Relaxed structures from a DFT study of Re on Al's site in ScAl7N8 (Cm)

They can include metastable forms and reference structures, such as a clean host or a free molecule. Learned potentials proposed many of the starting structures, and made any amorphous part.

A periodic cell (Al55N64ReSc8, charge -2, atomic moments summing to 3.1 μB), relaxed in r2SCAN:
128
Lattice="-10.0372 -6.3218 -0.0035 10.0372 -6.3218 0.0035 0.0141 -6.3218 10.9645" pbc="T T T"
N -2.923 -9.497 0.002
Al 0.019 -9.502 0.026
N 1.945 -9.498 0.002
Sc -0.153 -6.322 0.006
N 2 -6.321 0.004
Al 5.017 -6.321 0.032
N 6.984 -6.322 0.012
N -2.923 -3.146 0.001
Al 0.019 -3.141 0.026
N 1.945 -3.146 0.002
N -2.594 -6.321 0.06
Al -2.497 -11.053 0.941
Al 2.536 -7.899 0.922
Al 7.54 -7.912 0.944
Al 2.536 -4.743 0.922
Al 2.496 -11.095 0.957
N -0.612 -10.981 1
Al -2.422 -7.955 0.964
N -0.537 -8.048 1.022
Al -7.541 -7.87 0.953
N 4.427 -7.843 0.959
N 4.427 -4.8 0.959
Al -2.421 -4.687 0.964
N -0.537 -4.594 1.022
N -0.611 -1.662 1
N -5.732 -7.842 1.1
N -5.733 -4.802 1.099
Al 5.021 -7.901 2.723
Al 5.021 -4.743 2.723
N -3.101 -11.074 2.754
N 1.883 -11.054 2.785
Al -0.006 -11.049 2.758
N -8.154 -7.911 2.781
Al -5.009 -7.865 2.754
N -3.087 -7.891 2.759
Al 0.05 -7.933 2.759
N 1.951 -7.924 2.763
N 6.936 -7.891 2.757
Al 10.031 -7.916 2.762
Al -5.008 -4.779 2.754
N -3.087 -4.753 2.758
Al 0.05 -4.711 2.759
N 1.951 -4.719 2.764
N 4.393 -6.322 3.534
Al 2.493 -12.643 3.646
Al -2.534 -9.481 3.641
N -0.65 -9.482 3.557
Al 7.504 -9.485 3.644
N -5.661 -6.322 3.595
Al -2.44 -6.322 3.644
Al 2.515 -6.322 3.636
N -0.65 -3.162 3.557
Al -2.476 -12.644 3.652
N -0.564 -12.643 3.668
Al -7.456 -9.468 3.652
N -5.545 -9.479 3.678
Al 2.582 -9.497 3.655
N 4.492 -9.486 3.68
N -0.516 -6.322 3.659
N -2.971 -12.644 5.473
Al 0.021 -12.644 5.502
N 1.969 -12.643 5.505
Sc 5.016 -12.643 5.503
N -7.974 -9.481 5.478
Al -4.997 -9.478 5.509
N -3.044 -9.477 5.492
Sc -0.004 -9.479 5.476
N 2.064 -9.484 5.481
Al 5.04 -9.487 5.512
N 6.993 -9.488 5.495
N -2.951 -6.322 5.472
Al 0.029 -6.322 5.509
N 1.987 -6.322 5.498
Sc 4.99 -6.322 5.49
Sc -0.004 -3.165 5.476
Al -2.474 -14.213 6.407
Al 2.546 -14.237 6.43
N -0.589 -14.137 6.449
N -0.589 -11.15 6.449
Al -2.474 -11.073 6.407
Al 7.556 -11.076 6.426
Al -7.48 -11.044 6.433
Al 2.547 -11.049 6.429
Al -2.482 -7.889 6.423
Al 2.558 -7.921 6.437
N -5.601 -10.952 6.458
N 4.427 -10.972 6.477
N -5.611 -7.992 6.473
N 4.436 -8.012 6.462
N -0.603 -7.807 6.459
N -0.603 -4.836 6.459
N -3.061 -14.251 8.201
Al -4.99 -14.242 8.248
Al 0.03 -14.21 8.213
N 1.93 -14.213 8.232
N -8.152 -11.061 8.218
Al 0.03 -11.077 8.213
N 1.93 -11.074 8.231
Al -4.99 -11.044 8.248
N -3.061 -11.036 8.201
Al 5.023 -11.04 8.246
N 6.939 -11.048 8.236
Al -5.014 -7.924 8.243
N -3.098 -7.917 8.233
Al -0.001 -7.89 8.22
N 1.886 -7.904 8.221
Al -0.001 -4.754 8.22
N -5.711 -12.643 8.907
N -0.596 -12.644 8.971
N -5.678 -9.476 9.007
N 4.359 -9.489 9.011
N -0.658 -6.322 9.007
Al -2.447 -15.798 9.139
N -0.535 -15.803 9.135
Al 2.491 -15.812 9.122
Al -7.54 -12.644 9.115
Al -2.49 -12.644 9.097
N 4.473 -12.643 9.145
Al 7.498 -12.643 9.12
Al -2.447 -9.489 9.139
N -0.535 -9.484 9.135
Al 2.491 -9.476 9.122
Al 2.544 -12.643 9.155
Re -4.678 -12.644 10.754
Sc -5.005 -15.654 10.944
N -8.047 -12.644 10.945
Sc -5.005 -9.633 10.944
Sc 9.982 -12.643 10.958

A periodic cell (Al27N32ReSc4, charge -3, atomic moments summing to 2.4 μB), relaxed in r2SCAN with forces of up to 0.37 eV/Å left:
64
Lattice="-5.0116 6.3218 5.4805 5.0116 6.3218 -5.4805 -5.0257 6.3218 -5.484" pbc="T T T"
Al 0.011 11.084 -8.195
N -0.68 9.554 -7.463
Al -2.532 9.491 -7.34
Al -2.464 12.66 -7.303
N -0.559 12.658 -7.303
N -3.137 6.338 -5.489
N 2.372 6.336 -5.471
Sc -0.038 9.245 -5.53
Al -4.983 9.459 -5.467
N -3.043 9.475 -5.486
N 2.055 9.472 -5.481
N -2.938 12.659 -5.473
N -3.042 15.843 -5.488
Al -4.983 15.859 -5.465
Sc -5.021 12.659 -5.332
Al -2.425 11.056 -4.577
N -0.558 11.108 -4.578
Al -2.427 14.261 -4.576
Al -2.532 7.856 -4.525
Al 2.568 7.924 -4.537
N -5.576 8.023 -4.463
N -5.624 10.904 -4.54
N -5.626 14.413 -4.54
N -5.577 17.294 -4.462
N -0.717 7.816 -4.281
Al -4.99 10.99 -2.753
N -3.061 11.032 -2.787
Al 0.005 11.076 -2.803
Al -4.992 14.329 -2.755
N -3.062 14.285 -2.785
N -3.111 4.757 -2.672
N 1.918 4.78 -2.715
Al -5.001 7.912 -2.715
N -3.112 7.917 -2.672
N 1.914 7.893 -2.716
Al 0.011 4.791 -2.645
Al 0.008 7.885 -2.648
N -5.684 12.66 -2.4
N -0.644 12.658 -2.077
N -5.691 9.442 -1.984
Al -7.542 9.503 -1.861
Al -2.551 12.658 -1.864
N -0.537 3.146 -1.805
Al -2.448 3.172 -1.819
Al -2.497 6.338 -1.8
N -0.61 6.338 -1.781
Al -2.447 9.502 -1.819
N -0.536 9.53 -1.802
Al -7.507 12.657 -1.843
Re -5.251 12.655 -0.416
Sc -5.048 9.75 -0.05
Sc -0.219 12.657 -0.052
Al -4.99 6.338 0.018
N -3.036 6.337 0.042
N -2.957 9.521 -0.001
Al -2.478 4.712 0.936
N -5.571 7.889 0.903
Al -2.48 7.961 0.939
Al -2.446 11.068 0.944
Al -7.545 11.139 0.955
N -5.729 11.18 1.202
N -3.116 4.744 2.733
Al -5.007 7.918 2.677
N -3.118 7.927 2.736

A periodic cell (Al55N64ReSc8, charge -3, atomic moments summing to 2.4 μB), relaxed in r2SCAN:
128
Lattice="-10.0372 -6.3218 -0.0035 10.0372 -6.3218 0.0035 0.0141 -6.3218 10.9645" pbc="T T T"
N -2.944 -9.473 0.014
Al 0.045 -9.5 0.049
N 1.979 -9.499 0.023
N -8.094 -6.322 0.041
Sc -0.167 -6.322 0.011
N 2.017 -6.322 0.02
Al 5.03 -6.322 0.049
N 7.001 -6.322 0.026
Sc 9.954 -6.322 0.02
N -2.944 -3.171 0.014
Al 0.045 -3.143 0.049
N 1.979 -3.145 0.023
N -2.587 -6.322 0.064
Al 2.565 -7.897 0.936
Al 2.565 -4.747 0.936
Al 2.53 -11.099 0.977
Al -2.503 -11.033 0.951
N -0.614 -10.968 1.018
N -0.524 -8.05 1.041
Al -7.508 -7.867 0.973
Al -2.424 -7.921 0.962
N 4.453 -7.856 0.97
Al 7.534 -7.933 0.955
N 4.452 -4.787 0.969
Al -2.424 -4.723 0.962
N -0.523 -4.594 1.041
N -0.614 -1.676 1.019
N -5.697 -7.815 1.185
N -5.696 -4.829 1.183
Al -4.998 -11.061 2.736
Al 5.039 -7.905 2.739
N -3.083 -11.069 2.772
N 1.901 -11.055 2.807
Al 0.012 -11.05 2.77
Al -10.026 -7.915 2.767
N -8.136 -7.911 2.803
Al -4.97 -7.864 2.81
N -3.053 -7.882 2.785
Al 0.078 -7.933 2.77
N 1.981 -7.924 2.782
N 6.955 -7.897 2.776
Al -4.969 -4.78 2.809
N -3.053 -4.762 2.785
Al 0.078 -4.711 2.771
N 1.981 -4.72 2.782
N -0.621 -9.481 3.573
N -5.636 -6.322 3.645
N 4.429 -6.322 3.569
N -0.621 -3.163 3.573
Al -2.467 -12.644 3.668
N -0.552 -12.643 3.681
Al 2.517 -12.644 3.669
Al -7.434 -9.465 3.672
N -5.523 -9.474 3.693
Al -2.501 -9.477 3.653
Al 2.604 -9.501 3.675
N 4.514 -9.492 3.696
Al 7.536 -9.49 3.656
Al -2.398 -6.322 3.667
N -0.477 -6.322 3.68
Al 2.55 -6.322 3.658
Sc -5.041 -12.644 5.548
N -2.957 -12.644 5.494
Al 0.036 -12.644 5.517
N 1.977 -12.644 5.521
Sc -10.018 -9.486 5.491
N -7.957 -9.476 5.497
Al -4.964 -9.455 5.508
N -3.009 -9.466 5.505
Sc 0.019 -9.48 5.495
N 2.08 -9.49 5.499
Al 5.073 -9.512 5.511
N 7.028 -9.5 5.508
Sc -4.969 -6.322 5.525
N -2.9 -6.322 5.494
Al 0.072 -6.322 5.532
N 2.03 -6.322 5.524
Al -2.455 -14.215 6.428
Al 2.564 -14.232 6.447
Al -2.455 -11.073 6.429
Al 2.564 -11.056 6.446
Al 7.597 -11.079 6.447
N -5.575 -10.902 6.436
N 4.462 -8.064 6.438
Al -2.44 -7.888 6.444
N -0.573 -14.137 6.461
N -0.572 -11.151 6.46
Al -7.444 -11.034 6.46
N 4.445 -10.991 6.48
N -5.592 -7.975 6.477
Al 2.593 -7.932 6.463
N -0.565 -7.807 6.481
N -0.564 -4.837 6.48
N -3.035 -14.262 8.217
Al 0.032 -14.204 8.232
N 1.935 -14.21 8.246
Al 5.048 -14.222 8.249
Al -10.004 -11.078 8.242
N -8.126 -11.061 8.242
Al 0.033 -11.083 8.232
N 1.935 -11.078 8.245
Al 5.048 -11.066 8.249
N 6.965 -11.054 8.249
Al -4.959 -10.987 8.235
N -3.035 -11.026 8.218
Al 5.079 -7.98 8.238
N -3.073 -7.913 8.246
Al 0.032 -7.888 8.246
N 1.911 -7.905 8.245
N -5.659 -12.644 8.598
N -0.605 -12.644 8.979
N 4.369 -9.542 8.982
N -5.668 -9.424 8.979
N -0.638 -6.322 9.02
Al 2.516 -15.811 9.133
Al -7.464 -12.645 9.145
Al 7.523 -12.644 9.135
Al 2.516 -9.477 9.133
Al -2.432 -15.796 9.162
N -0.516 -15.806 9.16
Al -2.531 -12.644 9.161
Al 2.557 -12.644 9.171
N 4.489 -12.644 9.158
Al -2.431 -9.492 9.162
N -0.517 -9.481 9.16
Re -5.246 -12.645 10.58
Sc -5.031 -15.585 10.922
Sc -5.031 -9.702 10.922

A periodic cell (Al27N32ReSc4, charge -1, atomic moments summing to 0.8 μB), relaxed in r2SCAN with forces of up to 0.23 eV/Å left:
64
Lattice="-5.0116 6.3218 5.4805 5.0116 6.3218 -5.4805 -5.0257 6.3218 -5.484" pbc="T T T"
Al 0.017 11.031 -8.187
N -0.641 9.468 -7.415
Al -2.516 9.46 -7.339
Al -2.441 12.627 -7.326
N -0.541 12.624 -7.315
Al -2.511 15.789 -7.327
Sc -0.016 9.335 -5.467
N -3.033 9.457 -5.488
N 2.073 9.456 -5.477
N -2.909 12.63 -5.493
Al -4.997 15.788 -5.469
N -3.055 15.795 -5.481
Al -4.972 9.462 -5.448
Sc -4.981 12.618 -5.422
Al -2.424 11.037 -4.583
Al -2.417 14.226 -4.574
Al -2.523 7.831 -4.532
Al 2.604 7.932 -4.529
N -5.559 7.993 -4.471
N -5.597 10.933 -4.49
N -0.547 11.104 -4.547
N -5.603 14.306 -4.512
N -5.573 17.254 -4.471
N -0.687 7.754 -4.401
N 1.926 4.738 -2.752
N -3.038 11.01 -2.783
Al 0.056 11.048 -2.783
N -3.064 14.223 -2.756
Al -4.979 14.273 -2.774
N -3.105 4.704 -2.681
Al 0.008 4.752 -2.657
Al 0.016 7.848 -2.71
Al -4.982 7.899 -2.706
N -3.09 7.881 -2.703
N 1.935 7.867 -2.739
Al -4.964 11.005 -2.714
N -0.578 12.63 -2.04
N -5.581 12.659 -1.975
N -5.656 9.449 -1.944
Al -2.441 12.606 -1.943
Al -2.437 3.135 -1.819
N -0.522 3.126 -1.805
Al -2.499 6.299 -1.819
N -0.61 6.311 -1.843
Al -2.417 9.452 -1.845
N -0.503 9.478 -1.835
Al -7.512 12.638 -1.842
Re -4.753 12.417 -0.114
Al -4.98 6.322 0.012
N -3.03 6.293 0.023
N -2.88 9.43 -0.029
Sc -4.97 9.681 -0.019
N -8.062 12.621 -0.034
N -2.691 12.649 -0.044
Sc -0.12 12.624 -0.039
Al -2.454 4.704 0.934
N -5.558 7.856 0.931
Al -2.461 7.886 0.92
Al -2.438 10.99 0.906
Al -7.589 11.083 0.962
N -5.762 11.189 1.163
N -3.059 4.73 2.74
Al -4.966 7.893 2.689
N -3.07 7.888 2.729

A periodic cell (Al27N32ReSc4, charge +4), relaxed in HSE06 with forces of up to 0.35 eV/Å left:
64
Lattice="-5.0116 6.3218 5.4805 5.0116 6.3218 -5.4805 -5.0257 6.3218 -5.484" pbc="T T T"
Al 0.021 11.07 -8.205
N -0.629 9.5 -7.402
Al -2.517 9.466 -7.316
Al -2.43 12.642 -7.297
N -0.525 12.642 -7.298
N -2.883 6.319 -5.48
Re -0.011 6.328 -5.474
N 1.798 6.319 -5.464
Al -4.995 9.481 -5.47
N -3.025 9.475 -5.465
Sc -0.011 9.546 -5.494
N 2.04 9.484 -5.485
N -2.983 12.642 -5.495
Al -4.995 15.802 -5.47
N -3.025 15.808 -5.466
Al -2.473 11.088 -4.562
Al -2.473 14.195 -4.562
N -0.562 7.742 -4.511
Al -2.598 7.911 -4.525
N -5.592 7.97 -4.509
Al 2.601 8.044 -4.466
N -5.613 10.965 -4.506
N -0.591 11.156 -4.491
N -5.613 14.319 -4.505
N -5.591 17.314 -4.509
Al -4.955 10.927 -2.801
Al -4.955 14.357 -2.8
N -3.074 4.723 -2.729
N 1.942 4.746 -2.725
Al -4.991 7.893 -2.724
N -3.074 7.917 -2.729
N 1.942 7.894 -2.724
N -3.085 11.044 -2.735
Al 0.025 11.079 -2.737
N -3.085 14.24 -2.736
Al 0.07 4.748 -2.622
Al 0.071 7.892 -2.62
N -0.625 6.32 -1.96
Al -2.477 12.642 -1.988
N -5.641 9.462 -1.921
Al -7.56 12.642 -1.859
N -0.633 12.642 -1.908
Al -2.436 3.161 -1.827
N -0.523 3.157 -1.833
Al -2.52 6.32 -1.841
Al -7.528 9.496 -1.836
Al -2.436 9.479 -1.827
N -0.523 9.483 -1.833
N -5.541 12.641 -1.766
Al -4.977 6.32 0.028
N -3.027 6.32 0.007
Sc -0.019 6.32 0.004
Sc -5.023 9.415 -0.012
N -2.972 9.478 -0.005
Sc -9.991 12.642 -0.014
Al -2.472 4.745 0.938
Al -2.472 7.895 0.938
N -5.602 7.805 0.99
Al -2.41 10.919 1.015
Al -7.608 11.05 0.956
N -5.572 11.225 0.967
Al -4.986 7.882 2.744
N -3.069 4.756 2.757
N -3.069 7.884 2.757

A periodic cell (Al27N32ReSc4, charge +3, net moment 1 μB), relaxed in HSE06 with forces of up to 0.15 eV/Å left:
64
Lattice="-5.0116 6.3218 5.4805 5.0116 6.3218 -5.4805 -5.0257 6.3218 -5.484" pbc="T T T"
Al 0.012 11.066 -8.21
N -0.627 9.495 -7.398
Al -2.516 9.474 -7.322
Al -2.433 12.642 -7.299
N -0.527 12.642 -7.296
N 1.827 6.32 -5.464
Al -5 9.474 -5.466
N -3.032 9.479 -5.467
Sc -0.011 9.527 -5.482
N 2.039 9.481 -5.484
N -2.98 12.642 -5.491
Al -5 15.81 -5.466
N -3.032 15.805 -5.467
Al -2.473 11.089 -4.555
Al -2.473 14.196 -4.555
N -0.591 7.763 -4.463
Al -2.555 7.922 -4.519
N -5.599 7.957 -4.516
Al 2.57 7.977 -4.51
N -5.612 10.959 -4.507
N -0.588 11.155 -4.491
N -5.612 14.325 -4.506
N -5.599 17.327 -4.516
Al -4.957 10.946 -2.793
Al -4.957 14.338 -2.793
N -3.084 4.725 -2.728
N 1.95 4.75 -2.727
Al -5 7.896 -2.73
N -3.084 7.915 -2.728
N 1.95 7.89 -2.727
N -3.078 11.045 -2.733
Al 0.02 11.081 -2.732
N -3.078 14.239 -2.733
Al 0.073 4.75 -2.637
Al 0.073 7.89 -2.637
N -0.623 6.32 -1.945
N -5.638 9.467 -1.918
Al -7.526 12.642 -1.881
Al -2.495 12.642 -1.924
N -0.633 12.642 -1.896
Al -2.441 3.163 -1.826
N -0.525 3.158 -1.829
Al -2.519 6.32 -1.84
Al -7.527 9.488 -1.842
Al -2.441 9.478 -1.826
N -0.525 9.483 -1.829
N -5.522 12.642 -1.845
Al -4.976 6.32 0.028
N -3.025 6.32 0.012
Sc -0.018 6.32 0.008
Sc -5.023 9.435 -0.002
N -2.972 9.481 -0.004
Sc -9.95 12.642 -0.013
N -7.837 12.642 -0.012
Re -5.088 12.642 -0.015
Al -2.471 4.733 0.936
Al -2.471 7.908 0.936
N -5.599 7.807 0.989
Al -7.567 11.04 0.961
Al -2.441 10.985 0.97
N -5.603 11.199 1.017
Al -4.991 7.881 2.749
N -3.073 4.754 2.755
N -3.073 7.886 2.755

A periodic cell (Al27N32ReSc4, charge +2, net moment 2 μB), relaxed in HSE06:
64
Lattice="-5.0116 6.3218 5.4805 5.0116 6.3218 -5.4805 -5.0257 6.3218 -5.484" pbc="T T T"
Al 0.001 11.061 -8.219
N -0.629 9.485 -7.411
Al -2.518 9.476 -7.326
Al -2.439 12.642 -7.298
N -0.529 12.642 -7.294
Re -0.236 6.318 -5.467
N 1.824 6.32 -5.469
Al -5.011 9.468 -5.463
N -3.047 9.484 -5.469
Sc 0.015 9.542 -5.496
N 2.062 9.476 -5.48
N -2.981 12.642 -5.488
Al -5.011 15.817 -5.463
N -3.047 15.8 -5.469
N -5.6 7.937 -4.525
Al 2.543 7.912 -4.537
Al -2.519 7.955 -4.501
N -5.608 10.958 -4.509
Al -2.475 11.09 -4.547
N -0.59 11.159 -4.49
Al -2.474 14.194 -4.547
N -5.608 14.326 -4.509
N -5.6 17.347 -4.525
N -0.593 7.861 -4.448
Al -4.955 10.98 -2.784
Al -4.955 14.304 -2.785
N -3.094 4.724 -2.72
Al 0.073 4.745 -2.654
N 1.955 4.752 -2.725
Al -5.01 7.901 -2.739
N -3.094 7.916 -2.72
Al 0.072 7.895 -2.655
N 1.954 7.888 -2.725
N -3.069 11.045 -2.73
Al 0.01 11.085 -2.727
N -3.069 14.239 -2.73
N -0.622 6.32 -1.944
N -5.641 9.477 -1.931
Al -7.483 12.642 -1.914
N -5.543 12.642 -1.916
N -0.633 12.642 -1.877
Al -2.438 3.157 -1.822
N -0.525 3.156 -1.824
Al -2.517 6.32 -1.839
Al -7.529 9.486 -1.845
Al -2.438 9.483 -1.823
N -0.525 9.484 -1.824
Al -2.526 12.642 -1.849
Al -4.978 6.32 0.03
N -3.024 6.32 0.016
Sc -0.018 6.32 0.005
Sc -4.996 9.42 -0.016
N -2.95 9.487 0
Sc -9.892 12.642 -0.016
N -7.732 12.642 -0.006
Al -2.464 4.724 0.941
Al -2.464 7.917 0.941
Al -2.468 11.05 0.943
N -5.601 7.803 0.99
Al -7.531 11.008 0.979
N -5.604 11.1 1.033
N -3.086 4.751 2.753
Al -5.002 7.877 2.753
N -3.086 7.889 2.754

A periodic cell (Al27N32ReSc4, charge +1, net moment 1 μB), relaxed in HSE06 with forces of up to 0.10 eV/Å left:
64
Lattice="-5.0116 6.3218 5.4805 5.0116 6.3218 -5.4805 -5.0257 6.3218 -5.484" pbc="T T T"
Al 0.004 11.053 -8.212
N -0.623 9.474 -7.405
Al -2.51 9.474 -7.325
Al -2.434 12.64 -7.3
N -0.525 12.64 -7.292
N 1.889 6.319 -5.472
Al -5.005 9.463 -5.463
N -3.048 9.486 -5.471
Sc 0.027 9.504 -5.481
N 2.075 9.47 -5.479
N -2.968 12.641 -5.485
Al -5.005 15.818 -5.463
N -3.048 15.795 -5.471
Al 2.541 7.881 -4.554
N -5.588 7.941 -4.516
Al -2.499 7.955 -4.497
N -5.6 10.953 -4.515
Al -2.462 11.085 -4.548
N -0.578 11.152 -4.499
Al -2.462 14.196 -4.548
N -5.6 14.328 -4.515
N -5.588 17.34 -4.516
N -0.615 7.877 -4.416
Al -4.945 10.984 -2.788
Al -4.945 14.297 -2.788
N -3.097 4.723 -2.709
Al 0.078 4.745 -2.675
N 1.968 4.751 -2.721
Al -5.007 7.905 -2.732
N -3.097 7.914 -2.709
Al 0.078 7.892 -2.675
N 1.968 7.886 -2.721
N -3.056 11.043 -2.733
Al 0.014 11.08 -2.733
N -3.056 14.238 -2.733
N -5.556 12.64 -1.989
N -0.612 6.319 -1.934
N -5.634 9.485 -1.925
Al -7.481 12.64 -1.922
N -0.614 12.64 -1.887
Al -2.431 3.156 -1.821
N -0.519 3.153 -1.82
Al -2.507 6.319 -1.838
Al -7.522 9.484 -1.844
Al -2.431 9.481 -1.821
N -0.519 9.484 -1.82
Al -2.52 12.64 -1.818
Re -5.341 12.64 -0.057
Al -4.969 6.318 0.029
N -3.014 6.319 0.021
Sc -0.007 6.318 0.005
Sc -4.984 9.455 -0.001
N -2.937 9.488 0.002
Sc -9.894 12.64 -0.012
N -7.74 12.64 -0.01
Al -2.455 4.714 0.939
Al -2.455 7.923 0.939
Al -2.47 11.077 0.927
N -5.589 7.807 0.982
Al -7.51 11.004 0.984
N -5.627 11.082 1.064
N -3.085 4.744 2.747
Al -4.997 7.879 2.748
N -3.085 7.893 2.747

A periodic cell (Al27N32ReSc4, net moment 2 μB), relaxed in HSE06 with forces of up to 0.13 eV/Å left:
64
Lattice="-5.0116 6.3218 5.4805 5.0116 6.3218 -5.4805 -5.0257 6.3218 -5.484" pbc="T T T"
Al -0.002 11.062 -8.202
N -0.635 9.488 -7.415
Al -2.516 9.477 -7.325
Al -2.443 12.642 -7.291
N -0.537 12.642 -7.285
Al -5.001 9.445 -5.458
Sc -0.003 9.408 -5.473
N -3.042 9.469 -5.466
N 2.057 9.456 -5.477
N -2.963 12.642 -5.472
Al -5.001 15.839 -5.458
N -3.042 15.815 -5.466
Sc -5.031 12.642 -5.419
Al 2.532 7.871 -4.552
Al -2.452 11.072 -4.554
Al -2.452 14.212 -4.554
N -5.592 7.93 -4.508
Al -2.475 7.928 -4.483
N -5.612 10.922 -4.523
N -0.57 11.128 -4.52
N -5.612 14.362 -4.523
N -5.592 17.354 -4.508
N -0.631 7.844 -4.331
Al -4.955 10.976 -2.792
Al -4.955 14.309 -2.792
N -3.108 4.733 -2.695
N 1.959 4.758 -2.71
Al -5.013 7.9 -2.722
N -3.108 7.908 -2.695
N 1.959 7.883 -2.71
N -3.056 11.039 -2.745
Al 0.007 11.07 -2.749
N -3.056 14.245 -2.745
Al 0.059 4.762 -2.645
Al 0.059 7.879 -2.645
N -5.586 12.642 -2.116
Al -7.492 12.642 -1.95
N -0.614 6.32 -1.854
N -5.647 9.474 -1.935
N -0.611 12.642 -1.917
N -0.525 3.143 -1.803
Al -2.439 3.157 -1.814
Al -2.505 6.32 -1.817
Al -7.527 9.486 -1.845
Al -2.439 9.483 -1.814
N -0.525 9.497 -1.803
Al -2.518 12.642 -1.83
Re -5.322 12.642 -0.18
Al -4.975 6.32 0.032
N -3.022 6.32 0.036
N -2.954 9.506 0.003
Sc -5.014 9.554 0.008
Sc -9.907 12.642 -0.027
N -7.758 12.642 -0.04
N -3.082 12.642 -0.012
Al -2.47 4.699 0.932
Al -2.47 7.942 0.931
Al -2.479 11.091 0.928
N -5.582 7.835 0.961
Al -7.486 11.035 0.998
N -5.642 11.118 1.149
N -3.099 4.735 2.737
Al -5.004 7.893 2.732
N -3.099 7.905 2.737

A periodic cell (Al27N32ReSc4, charge -1, net moment 1 μB), relaxed in HSE06 with forces of up to 0.14 eV/Å left:
64
Lattice="-5.0116 6.3218 5.4805 5.0116 6.3218 -5.4805 -5.0257 6.3218 -5.484" pbc="T T T"
Al 0.012 11.075 -8.198
N -0.637 9.52 -7.436
Al -2.504 9.479 -7.328
Al -2.434 12.642 -7.283
N -0.531 12.642 -7.282
Sc -0.012 9.289 -5.489
Al -4.984 9.433 -5.451
N 2.063 9.443 -5.478
N -3.024 9.454 -5.464
N -2.939 12.642 -5.459
N -3.023 15.83 -5.465
Al -4.984 15.851 -5.451
Sc -5.01 12.642 -5.356
Al -2.42 11.055 -4.561
Al -2.42 14.229 -4.561
N -5.577 7.92 -4.505
Al -2.444 7.897 -4.477
Al 2.544 7.867 -4.549
N -5.607 10.899 -4.517
N -0.544 11.096 -4.546
N -5.607 14.385 -4.517
N -5.577 17.364 -4.505
N -0.631 7.804 -4.27
Al -4.951 10.954 -2.776
N -3.042 11.032 -2.757
Al 0.015 11.055 -2.771
Al -4.951 14.33 -2.776
N -3.042 14.252 -2.757
N -3.097 4.741 -2.685
N 1.964 4.764 -2.702
Al -5 7.887 -2.717
N -3.097 7.9 -2.685
N 1.964 7.877 -2.702
Al 0.059 4.776 -2.617
Al 0.059 7.865 -2.617
N -5.602 12.642 -2.189
N -5.648 9.442 -1.955
Al -7.494 12.642 -1.96
N -0.599 12.642 -1.954
N -0.515 3.137 -1.789
Al -2.428 3.158 -1.811
Al -2.483 6.32 -1.798
N -0.593 6.32 -1.779
Al -7.516 9.483 -1.847
Al -2.428 9.482 -1.811
N -0.514 9.503 -1.789
Al -2.505 12.642 -1.843
Re -5.259 12.642 -0.295
N -7.779 12.642 -0.061
Al -4.968 6.32 0.034
N -3.014 6.32 0.048
N -2.949 9.519 0.003
Sc -5.023 9.674 -0.009
Sc -9.916 12.642 -0.05
N -3.028 12.642 -0.021
Al -2.469 4.685 0.927
N -5.555 7.867 0.935
Al -2.469 7.956 0.927
Al -2.467 11.095 0.932
Al -7.456 11.066 1.004
N -5.642 11.158 1.21
N -3.095 4.727 2.731
Al -4.997 7.907 2.709
N -3.095 7.913 2.731

A periodic cell (Al27N32ReSc4, charge -2, net moment 4 μB), relaxed in HSE06:
64
Lattice="-5.0116 6.3218 5.4805 5.0116 6.3218 -5.4805 -5.0257 6.3218 -5.484" pbc="T T T"
Al 0.012 11.033 -8.161
N -0.659 9.477 -7.391
Al -2.533 9.473 -7.307
Al -2.455 12.642 -7.307
N -0.551 12.642 -7.291
Al -2.532 15.811 -7.307
N 2.447 6.32 -5.46
Sc 0.023 9.303 -5.474
N -3.067 9.483 -5.468
N 2.111 9.496 -5.462
N -2.929 12.642 -5.473
N -3.067 15.802 -5.468
Al -4.994 9.492 -5.439
Sc -4.995 12.642 -5.421
Al -4.994 15.793 -5.439
Al -2.429 11.046 -4.559
Al -2.429 14.239 -4.559
Al -2.566 7.859 -4.512
Al 2.603 7.953 -4.51
N -5.595 10.972 -4.48
N -0.553 11.097 -4.544
N -5.595 14.313 -4.48
N -0.748 7.829 -4.369
N -5.549 8.032 -4.442
N -5.549 17.253 -4.442
N -3.056 11.036 -2.752
Al 0.028 11.054 -2.772
N -3.056 14.249 -2.752
N -3.115 4.732 -2.661
N 1.929 4.75 -2.714
Al -0.001 4.782 -2.713
Al -5 7.93 -2.681
N -3.115 7.909 -2.661
Al -0.001 7.859 -2.713
N 1.928 7.891 -2.714
Al -4.993 11.046 -2.698
Al -4.993 14.239 -2.698
N -5.679 12.642 -1.985
N -0.58 12.642 -2.024
N -5.671 9.486 -1.911
Al -2.46 12.642 -1.896
Al -2.43 3.163 -1.811
N -0.522 3.152 -1.799
Al -2.512 6.32 -1.802
N -0.623 6.32 -1.844
Al -2.43 9.478 -1.811
N -0.521 9.488 -1.799
Al -7.54 12.642 -1.811
Re -4.66 12.642 -0.102
Al -4.99 6.32 0.038
N -3.035 6.321 0.048
N -2.901 9.466 0.018
Sc -4.989 9.66 0.007
N -8.114 12.642 -0.003
Sc -0.19 12.642 -0.006
N -5.564 7.866 0.936
Al -2.453 4.731 0.96
Al -2.453 7.91 0.96
Al -2.408 11.01 0.971
Al -7.578 11.104 0.968
N -5.76 11.133 1.112
Al -4.984 7.908 2.709
N -3.095 4.734 2.752
N -3.095 7.907 2.752
